Simulation summary

When MnTbSb<sub>2</sub> in P4/nmm, tetragonal ((001) plane strained biaxially by +1.2%) is calculated with GGA-PBEsol, the mean atomic volume is 23 Å3/atom.
We ran r2SCAN+D3(BJ)-ATM on Nb3Ru4In in R-3m (+0.75% biaxial strain in the (0001) plane) and found that its mean atomic volume is 16 Å3/atom.